Formula	Space group	Case	Method	Remark	Result
Hf2Al2Si2C5	R3m, No. 160	Pb_Al (3-fold site), 1 in every 8 substituted	DFT-PBEsol	-	mean density of states in a window of roughly ±0.4 eV centred on EF 0.222 states/eV per atom
Ca5Ge3	I4/mcm, No. 140	Si_Ge (8-fold site), 1 in every 12 substituted	HSEsol	-	mean density of states in a window of roughly ±0.4 eV centred on EF 0.396 states/eV per atom
NaIn2BiI6	R3, No. 146	V_In^× (site 1 of 2), calculated in a cell of 30 atoms	r2SCAN+rVV10	-	net spin magnetisation per cell 1 Bohr magnetons; largest on-site spin moment 0.343 Bohr magnetons
SnSb2Te4	R-3m, No. 166	Cu_Sn, 1 in every 4 substituted	DFT-HSE06	doubtful: it includes the strain energy of another functional's geometry	ΔE_sub 0.81 eV